First-principles data

Task: estimate the r2SCAN+rVV10 result for atomic N adsorbed on Si(111), with one OH on each top Si atom (coverage 0.87 per nm²) (remark: a self-trapped state could be lower; the gap nearly closes, so it's sensitive to the cell and method; an idealized termination; a bond of the surface opens).
Answer: nonlocal vdW term of the adsorption energy -0.14 eV, ΔE_ZPE on adsorption 0.12 eV and highest-frequency harmonic mode of the adsorbate 968 cm^-1

Q: What does r2SCAN+rVV10 give for CoCp2 adsorbed on fluorinated bixbyite In2O3(111), with 3.4 bridging F per nm² (coverage 0.56 per nm², intact) (remark: a self-trapped state could be lower; the gap nearly closes, so it's sensitive to the cell and method; a bond of the surface opens)?
A: The nonlocal vdW term of the adsorption energy is -0.49 eV.

Task: estimate the r2SCAN+rVV10 result for Pt(MeCp)Me3 adsorbed on fluorinated rutile SnO2(110), with 4.7 terminal F and 4.7 bridging F per nm² (undissociated, 0.78 molecules/nm²) (remark: the gap nearly closes, so it's sensitive to the cell and method).
Answer: nonlocal vdW term of the adsorption energy -0.50 eV